DFT results

formula, case, functional, remark, result
reaction cyclo[CH2CH2CH2CH2CH2CH2]* → cyclo[CH2CH2CH2CH2CH2CH]* + H* on Si-terminated hexagonal MoSi2(10-11), -, r2SCAN+rVV10//rev-vdW-DF2, not checked against measurements, reaction energy (each species adsorbed separately) -0.45 eV
gas-phase dissociation Ir(hfac)(C2H4)⁻ → Ir(C2H4)⁻ + hfac, hfac: hexafluoroacetylacetonato, ωB97M-V//ωB97X-D3(BJ), not checked against measurements; a ground state's spin is unsure; spin-contaminated, dissociation energy at 0 K 5.36 eV
AlCl3 adsorbed on the clean Cu(110) surface, "non-dissociative adsorption, θ = 0.93 nm⁻²", vdW-DF2, the same calculation in r2SCAN+rVV10 missed its lab check, adsorption energy (against half a free Al2Cl6 molecule) -0.60 eV
glassy In2O3, "O atom (bonded to 3 In at 2.06 to 2.08 Å), defect-free, melt-quenched sample 2", LAK on r2SCAN geometries, such values missed their lab check; a learned potential made the glass, quadrupole coupling C_Q of ¹⁷O 4.55 MHz
O vacancy near the interface of amorphous Al2O3 on cubic bixbyite In2O3(001), "1.1 Å into the amorphous Al2O3 from interface 2, total charge +1, reaction: H in the O vacancy → the vacancy + H on a nearby anion", HSE06 + transition-state theory with a kT/h prefactor, "one path at one site in one model; an end point may not be fully relaxed; more than one step, with one saddle converged; the path dips below its start; not checked against measurements", log10 of the zero-point-corrected forward rate per second (at 125 °C) -9.1; log10 of the zero-point-corrected forward rate per second (at 400 °C) 0.1
"HF-adsorbed a-HfO2 (0.8 HF/nm², initially bare surface)", 1.20 nm² surface cell, r2SCAN+rVV10, one patch of a glass that a learned potential made, mean Bader charge before the modification (surface Hf bonded to 1 F of the added atoms) 2.67 e; mean Bader charge after the modification (surface Hf bonded to 1 F of the added atoms) 2.75 e; mean length of the intact back bonds to O before the modification (surface Hf bonded to 1 F of the added atoms) 2.064 Å; mean length of the intact back bonds to O after the modification (surface Hf bonded to 1 F of the added atoms) 2.147 Å
4H-SiC, "titanium at an interstitial site (Ti_i), μ_tot(q = +3) = 1 μB, μ_tot(q = +2) = 2 μB", r²SCAN, such energies were too low in their lab check, vertical emission energy if radiative (electron capture at charge +3) 1.84 eV; vertical photoionization energy (electron release from charge +2) 2.56 eV; vertical emission energy if radiative (hole capture at charge +2) 0.05 eV; vertical photoionization energy (hole release from charge +3) 0.77 eV
phosphorus incorporated at one Si lattice site 5.6 Å beneath the ZrSi2(021) surface (Si-terminated), axes c < a < b, r2SCAN+rVV10 on rescaled rev-vdW-DF2 geometries, the same calculation in rev-vdW-DF2 missed its lab check on pure metals, "substitution energy (P taken from gaseous PH3 minus 3/2 H2, Si returned to solid Si) -0.56 eV"
BuPO3H2 adsorbed on α-cristobalite SiO2(101) with 4.9 single silanols per nm², "non-dissociative adsorption, θ = 0.61 nm⁻²", r2SCAN+rVV10, -, net Bader charge on the adsorbate 0.02 e; vacuum level shift on adsorption -0.31 eV
"freestanding corundum-type Al2O3 (α phase, R-3c) nanosheet with (10-10) faces and a thickness of 12 cation layers", "orientation given for a 4.8 × 4.8 × 13.0 Å bulk cell, each surface carrying 9 adsorbed H2O per 62 Å²", r2SCAN+rVV10, not checked against measurements, mean bond length of O bound to 3 cations (at the surface) 1.87 Å; mean Bader charge of O bound to 3 cations (at the surface) -1.63 e; mean bond length of OH bound to 1 cation (at the surface) 1.85 Å; mean Bader charge of OH bound to 1 cation (at the surface) -0.77 e; mean bond length of OH bound to 2 cations (at the surface) 1.87 Å; mean Bader charge of OH bound to 2 cations (at the surface) -0.85 e
the reaction iPr-dad* → 2 CH3CH(CH3)NCH* on Ni(111), "iPr-dad: 1,4-diisopropyl-1,4-diazabutadiene", rev-vdW-DF2, not checked against measurements, reaction energy (each species adsorbed separately) -0.11 eV
β-Si3N4(0001) functionalized with NH2 at 6.0/nm² and NH at 6.0/nm², "band of the antisymmetric C-H stretch of CH3 bonded to Si (4 modes per cell) at the reacting site after the step N-H* + SiMe2(NMe2)2 → N-SiMe2(NMe2)* + HNMe2, cell area 1.5 nm²", r2SCAN+rVV10, such values missed their lab check in r2SCAN+rVV10; the product may have lower forms, harmonic wavenumber of the band's lowest mode 3075 cm-1; harmonic wavenumber of the band's highest mode 3091 cm-1